Calculated properties

compound & space group & case & functional & remark & mean phonon-defect scattering rate from the force-constant change alone (2 THz) [ns⁻¹] & mean phonon-defect scattering rate from the force-constant change alone (3 THz) [ns⁻¹] & mean phonon-defect scattering rate from the force-constant change alone (4 THz) [ns⁻¹] & mean phonon-defect scattering rate from the force-constant change alone (6 THz) [ns⁻¹] & mean phonon-defect scattering rate from the force-constant change alone (8 THz) [ns⁻¹] & mean phonon-defect scattering rate from the force-constant change alone (12 THz) [ns⁻¹] \\
\hline
3C-silicon carbide & #216 & Be$_{\mathrm{Si}}$, q = -2, n$_{def}$ = 1 × 10²⁰ cm⁻³, no scattering by free carriers & HSE06 (partly with r2SCAN force constants) + T-matrix and Boltzmann transport & the same calculation in r2SCAN missed its lab check on dopants that give free carriers; the defect's scattering is probably a little low; the change in the bonds probably reaches beyond the atoms calculated & 0.024 & 0.14 & 0.53 & 5.1 & 50 & 84 \\